Relaxed structures from a DFT study of these cases:
- H2 adsorbed on a full inhibitor layer of trimethoxy(phenyl)silane (bound by SiPh(OMe)3 + H* → SiC8H11O2* + CH4O; 1.8 per nm²) on amorphous Al2O3 with 7.2 OH per nm²
- the reaction C8H11O3Si* + H2 → C8H12O3Si + H* at a full inhibitor layer of trimethoxy(phenyl)silane (bound by SiPh(OMe)3 + H* → SiC8H11O2* + CH4O; 1.8 per nm²) on amorphous Al2O3 with 7.2 OH per nm²
- the reaction C8H11O2Si* + H2 → C8H12O2Si + H* at a full inhibitor layer of trimethoxy(phenyl)silane (bound by SiPh(OMe)3 + H* → SiC8H11O2* + CH4O; 1.8 per nm²) on amorphous Al2O3 with 7.2 OH per nm²

They can include metastable forms and reference structures, such as a clean host or a free molecule. Learned potentials proposed many of the starting structures, and made any amorphous part.

A slab (Al36C16H36O65Si2), relaxed in r2SCAN+rVV10 with the first 52 atoms held:
155
Lattice="10.3634 0 0 -0.0736 10.699 0 0 0 32.5" pbc="T T F"
H 0.559 4.656 6
H 9.607 0.713 6.199
H 5.632 10.403 6.731
O 0.467 5.129 6.829
O 9.748 10.666 6.761
H 9.216 6.821 7.071
O 5.081 10.394 7.52
H 5.85 3.325 7.611
H 1.074 0.032 7.696
O 8.667 6.339 7.703
O 9.895 2.857 7.856
O 7.309 9.059 7.923
O 7.394 1.112 8.008
O 5.21 2.731 8.013
O 2.407 3.369 8.13
Al 9.449 4.684 8.081
Al 1.776 5.05 8.104
O 2.843 6.349 8.106
Al 8.641 10.293 8.097
O 1.708 0.529 8.281
Al 1.059 2.227 8.485
Al 5.694 1.061 8.626
O 7.882 4.029 8.639
O 9.609 8.793 8.656
Al 8.473 2.212 8.85
Al 5.698 9.097 8.78
Al 8.071 7.672 8.858
O 3.776 9.044 9.201
Al 3.864 3.176 9.336
O 0.419 4.942 9.326
O 9.387 0.712 9.424
Al 3.141 7.388 9.432
O 4.031 1.361 9.509
O 6.329 7.542 9.528
Al 2.936 10.63 9.5
O 5.972 10.427 9.972
Al 6.879 4.149 10.114
O 0.801 2.328 10.245
O 5.134 4.168 10.174
Al 10.305 8.272 10.16
O 1.593 7.613 10.329
O 9.011 7.104 10.36
O 7.605 2.534 10.503
O 2.728 4.054 10.619
Al 0.226 0.58 10.739
O 4.096 6.629 10.674
Al 0.954 4.024 10.781
O 1.936 10.629 10.955
O 7.274 5.504 11.122
Al 5.875 6.843 11.183
O 9.971 9.604 11.252
Al 4.009 4.947 11.604
Al 5.874 10.118 11.641
Al 8.892 5.928 11.705
O 10.069 4.554 11.96
Al 7.999 1.812 12.093
Al 1.993 7.281 12.079
O 9.724 1.316 12.204
O 6.363 8.452 12.194
O 4.378 10.545 12.502
O 6.873 0.541 12.589
O 2.467 5.648 12.553
O 5.24 5.967 12.613
O 0.29 7.444 12.679
Al 2.543 10.401 12.693
O 4.481 3.604 12.818
Al 10.098 9.144 12.901
O 2.75 8.532 13.07
O 7.587 3.106 13.18
O 2.288 1.448 13.3
O 8.632 5.942 13.508
O 0.885 10.244 13.529
Al 0.367 1.229 13.719
Al 3.498 2.548 13.806
Al 6.002 3.34 13.818
Al 9.713 4.367 13.835
Al 7.073 8.522 13.871
Al 5.356 0.233 14.041
O 8.82 8.619 13.952
Al 2.259 5.396 14.285
Al 5.146 6.151 14.313
O 0.205 2.891 14.381
O 5.048 1.908 14.499
Al 9.97 7.068 14.465
O 0.564 5.535 14.557
O 2.572 3.719 14.801
O 3.502 6.543 14.842
O 6.498 7.155 14.794
O 6.607 9.987 14.807
O 9.41 0.845 14.948
H 1.616 3.346 14.852
O 6.034 4.729 14.934
Al 2.855 8.322 14.935
O 3.853 10.006 14.907
Al 7.651 5.649 15.089
O 1.001 8.068 15.209
O 8.635 4.173 15.332
Al 9.203 2.524 15.741
Al 8.014 10.67 15.703
O 8.858 6.774 15.94
H 3.848 10.193 15.86
H 0.829 8.304 16.144
O 7.583 1.617 16.29
H 8.564 7.625 16.331
O 3.147 8.367 16.68
O 8.436 9.435 16.846
H 7.048 1.879 17.045
O 10.068 2.603 17.244
H 1.411 0.767 17.376
H 2.239 3.064 17.406
H 9.199 9.595 17.415
H 6.827 4.475 17.633
C 2.398 0.962 17.785
C 2.865 2.272 17.797
H 6.693 8.078 18.033
O 0.911 8.707 18.017
H 0.455 6.661 18.062
Si 2.576 8.847 18.085
H 8.344 5.233 18.173
H 3.952 6.376 18.171
C 4.114 2.557 18.34
H 4.48 3.578 18.35
H 6.176 7.626 18.327
C 3.085 10.614 18.326
C 7.529 4.565 18.472
C 0.274 7.577 18.634
Si 9.597 2.845 18.75
H 9.564 7.765 18.665
O 7.999 3.275 18.839
C 4.411 0.226 18.875
C 4.886 1.535 18.886
C 3.49 6.557 19.147
H 2.601 5.922 19.232
H 7.79 0.527 19.26
H 5.846 1.768 19.335
H 6.997 5.01 19.317
O 3.155 7.931 19.307
H 4.943 10.133 19.305
O 0.165 4.052 19.364
H 0.638 7.448 19.654
C 8.701 0.36 19.826
C 9.728 1.313 19.794
H 4.193 6.284 19.935
C 0.526 1.048 20.53
H 1.345 1.76 20.512
H 9.469 5.298 20.648
H 7.941 9.171 20.582
C 8.75 9.893 20.571
C 10.293 4.575 20.661
H 0.835 5.085 20.996
C 9.911 9.654 21.3
C 0.583 10.58 21.274
H 10.051 3.787 21.382
H 1.494 10.392 21.83
H 10.008 8.747 21.885

A slab (Al36C16H34O65Si2), relaxed in r2SCAN+rVV10 with the first 52 atoms held:
153
Lattice="10.3634 0 0 -0.0736 10.699 0 0 0 32.5" pbc="T T F"
H 0.559 4.656 6
H 9.607 0.713 6.199
H 5.632 10.403 6.731
O 0.467 5.129 6.829
O 9.748 10.666 6.761
H 9.216 6.821 7.071
O 5.081 10.394 7.52
H 5.85 3.325 7.611
H 1.074 0.032 7.696
O 8.667 6.339 7.703
O 9.895 2.857 7.856
O 7.309 9.059 7.923
O 7.394 1.112 8.008
O 5.21 2.731 8.013
O 2.407 3.369 8.13
Al 9.449 4.684 8.081
Al 1.776 5.05 8.104
O 2.843 6.349 8.106
Al 8.641 10.293 8.097
O 1.708 0.529 8.281
Al 1.059 2.227 8.485
Al 5.694 1.061 8.626
O 7.882 4.029 8.639
O 9.609 8.793 8.656
Al 8.473 2.212 8.85
Al 5.698 9.097 8.78
Al 8.071 7.672 8.858
O 3.776 9.044 9.201
Al 3.864 3.176 9.336
O 0.419 4.942 9.326
O 9.387 0.712 9.424
Al 3.141 7.388 9.432
O 4.031 1.361 9.509
O 6.329 7.542 9.528
Al 2.936 10.63 9.5
O 5.972 10.427 9.972
Al 6.879 4.149 10.114
O 0.801 2.328 10.245
O 5.134 4.168 10.174
Al 10.305 8.272 10.16
O 1.593 7.613 10.329
O 9.011 7.104 10.36
O 7.605 2.534 10.503
O 2.728 4.054 10.619
Al 0.226 0.58 10.739
O 4.096 6.629 10.674
Al 0.954 4.024 10.781
O 1.936 10.629 10.955
O 7.274 5.504 11.122
Al 5.875 6.843 11.183
O 9.971 9.604 11.252
Al 4.009 4.947 11.604
Al 5.885 10.119 11.641
Al 8.891 5.934 11.699
O 10.047 4.542 11.946
Al 8.014 1.815 12.089
Al 1.991 7.265 12.082
O 9.742 1.324 12.215
O 6.366 8.45 12.197
O 4.387 10.53 12.501
O 6.885 0.551 12.58
O 2.475 5.646 12.565
O 5.237 5.969 12.619
O 0.269 7.419 12.656
Al 2.552 10.394 12.693
O 4.512 3.568 12.772
Al 10.094 9.121 12.893
O 2.728 8.532 13.07
O 7.64 3.121 13.188
O 2.307 1.422 13.335
O 8.6 5.92 13.507
O 0.875 10.22 13.536
Al 0.395 1.2 13.718
Al 3.493 2.587 13.838
Al 6.013 3.333 13.785
Al 9.654 4.353 13.8
Al 7.061 8.509 13.88
O 8.81 8.598 13.934
Al 5.355 0.233 14.039
O 0.29 2.913 14.338
Al 2.26 5.354 14.31
Al 5.125 6.142 14.323
Al 9.951 7.035 14.44
O 5.075 1.907 14.491
O 0.535 5.505 14.51
H 1.225 3.251 14.665
O 2.618 3.739 14.799
O 6.483 7.147 14.812
O 6.624 9.995 14.802
O 9.41 0.918 14.946
O 6.042 4.716 14.918
O 3.488 6.569 14.863
Al 2.832 8.322 14.94
O 3.887 9.967 14.908
Al 7.635 5.631 15.1
O 0.968 8.033 15.186
O 8.651 4.142 15.351
Al 8.042 10.659 15.684
Al 9.16 2.514 15.858
O 8.853 6.752 15.931
H 3.875 10.179 15.855
H 0.809 8.241 16.12
H 8.574 7.613 16.318
O 7.622 1.569 16.385
O 2.98 8.453 16.705
O 8.543 9.402 16.768
H 0.712 5.31 16.947
H 6.922 1.785 17.012
H 2.145 1.199 17.075
H 3.501 3.239 17.091
O 10.228 2.564 17.2
H 9.402 9.524 17.19
H 2.389 5.617 17.45
C 3.1 1.195 17.595
C 3.859 2.361 17.614
C 1.374 5.423 17.811
H 8.94 5.595 18.043
Si 2.582 9.094 18.104
O 0.933 9.219 18.123
C 3.525 0.039 18.269
C 5.062 2.397 18.314
H 4.379 6.968 18.336
H 5.643 3.314 18.357
H 1.051 6.291 18.395
O 1.392 4.26 18.624
Si 0.183 3.157 18.65
C 8.46 5.094 18.878
C 4.743 0.097 18.962
C 5.506 1.261 18.989
H 6.926 6.59 19.026
H 9.61 8.838 19.242
C 3.992 7.135 19.346
C 9.002 3.904 19.386
C 7.315 5.659 19.428
O 3.009 8.154 19.367
C 0.206 9.346 19.36
H 6.439 1.287 19.543
H 5.021 9.922 19.501
O 0.71 1.949 19.615
H 0.04 10.403 19.576
H 3.552 6.202 19.708
H 4.819 7.416 20.004
H 0.753 8.872 20.177
H 2.573 2.548 20.312
C 8.348 3.301 20.467
C 6.679 5.038 20.499
C 1.638 2.115 20.676
H 8.749 2.382 20.884
H 5.784 5.469 20.932
C 7.197 3.857 21.017
H 1.845 1.13 21.098
H 1.231 2.76 21.462
H 6.703 3.368 21.849

A slab (Al36C8H24O62Si), relaxed in r2SCAN+rVV10 with the first 52 atoms held:
131
Lattice="10.3634 0 0 -0.0736 10.699 0 0 0 32.5" pbc="T T F"
H 0.559 4.656 6
H 9.607 0.713 6.199
H 5.632 10.403 6.731
O 0.467 5.129 6.829
O 9.748 10.666 6.761
H 9.216 6.821 7.071
O 5.081 10.394 7.52
H 5.85 3.325 7.611
H 1.074 0.032 7.696
O 8.667 6.339 7.703
O 9.895 2.857 7.856
O 7.309 9.059 7.923
O 7.394 1.112 8.008
O 5.21 2.731 8.013
O 2.407 3.369 8.13
Al 9.449 4.684 8.081
Al 1.776 5.05 8.104
O 2.843 6.349 8.106
Al 8.641 10.293 8.097
O 1.708 0.529 8.281
Al 1.059 2.227 8.485
Al 5.694 1.061 8.626
O 7.882 4.029 8.639
O 9.609 8.793 8.656
Al 8.473 2.212 8.85
Al 5.698 9.097 8.78
Al 8.071 7.672 8.858
O 3.776 9.044 9.201
Al 3.864 3.176 9.336
O 0.419 4.942 9.326
O 9.387 0.712 9.424
Al 3.141 7.388 9.432
O 4.031 1.361 9.509
O 6.329 7.542 9.528
Al 2.936 10.63 9.5
O 5.972 10.427 9.972
Al 6.879 4.149 10.114
O 0.801 2.328 10.245
O 5.134 4.168 10.174
Al 10.305 8.272 10.16
O 1.593 7.613 10.329
O 9.011 7.104 10.36
O 7.605 2.534 10.503
O 2.728 4.054 10.619
Al 0.226 0.58 10.739
O 4.096 6.629 10.674
Al 0.954 4.024 10.781
O 1.936 10.629 10.955
O 7.274 5.504 11.122
Al 5.875 6.843 11.183
O 9.971 9.604 11.252
Al 4.009 4.947 11.604
Al 8.883 5.927 11.719
Al 5.904 10.104 11.652
O 10.087 4.565 11.96
Al 1.969 7.232 12.038
Al 8.001 1.828 12.102
O 9.725 1.308 12.206
O 6.456 8.45 12.176
O 6.873 0.558 12.602
O 2.504 5.653 12.603
O 5.248 5.992 12.638
O 4.405 10.531 12.555
O 0.303 7.458 12.7
Al 2.549 10.408 12.662
O 4.499 3.598 12.792
O 2.749 8.55 12.857
Al 10.091 9.161 12.9
O 7.602 3.123 13.189
O 2.309 1.439 13.295
O 8.683 5.937 13.53
O 0.906 10.231 13.527
Al 0.377 1.213 13.714
Al 3.521 2.549 13.778
Al 6.014 3.413 13.821
Al 9.738 4.369 13.843
Al 7.077 8.504 13.909
Al 5.405 0.267 14.047
O 8.854 8.648 14
H 4.824 8.144 14.149
Al 2.309 5.362 14.342
Al 5.214 6.328 14.349
O 0.223 2.876 14.367
O 5.056 1.927 14.511
Al 10.06 7.071 14.454
O 0.609 5.519 14.566
Al 3.192 8.255 14.557
H 1.627 3.303 14.837
O 2.588 3.668 14.818
O 6.604 9.99 14.821
O 6.069 4.79 14.916
O 6.7 7.129 14.914
O 9.442 0.817 14.952
O 3.518 6.455 15.017
O 3.676 9.995 15.029
Al 7.724 5.641 15.165
O 1.36 8.027 15.19
O 8.701 4.165 15.368
H 3.128 10.514 15.627
Al 9.239 2.499 15.741
Al 8.029 10.662 15.696
O 9.059 6.793 15.964
H 1.31 7.858 16.139
O 7.598 1.631 16.221
H 8.71 7.627 16.338
H 6.978 1.973 16.871
O 8.375 9.46 16.899
O 10.114 2.482 17.244
H 0.809 5.271 17.22
H 8.948 9.707 17.628
H 2.165 4.241 17.722
H 6.624 6.897 17.995
C 1.387 4.922 18.084
H 4.589 5.488 18.218
C 6.712 5.841 18.235
H 8.852 5.891 18.301
C 5.571 5.056 18.372
C 7.97 5.273 18.416
H 1.867 5.778 18.565
Si 9.825 3.13 18.675
C 5.693 3.716 18.72
C 8.124 3.914 18.718
H 4.804 3.11 18.859
C 6.958 3.156 18.892
O 0.561 4.288 19.045
H 7.041 2.107 19.17
O 9.891 1.952 19.809
C 9.767 2.245 21.192
H 8.84 2.789 21.404
H 0.248 2.844 21.543
H 9.749 1.302 21.739

A molecule (C8H12O3Si), relaxed in r2SCAN+rVV10:
24
C8H12O3Si
O -0.219 -0.473 -2.583
Si -0.444 -0.557 -0.967
C 1.539 0.067 0.984
C 2.364 0.929 1.696
C 2.361 2.289 1.41
C 1.533 2.786 0.41
C 0.71 1.922 -0.299
C 0.699 0.548 -0.027
H 1.545 -0.993 1.209
H 3.01 0.54 2.474
H 3.005 2.962 1.965
H 1.53 3.846 0.184
H 0.07 2.321 -1.08
C -0.788 -3.209 -0.948
O -0.147 -2.06 -0.41
H -1.877 -3.121 -0.885
H -0.471 -4.075 -0.368
H -0.505 -3.358 -1.993
C -2.605 -0.029 0.522
O -2.015 -0.133 -0.767
H -2.524 -0.971 1.072
H -2.128 0.762 1.109
H -3.659 0.214 0.392
H -0.983 -0.208 -3.098
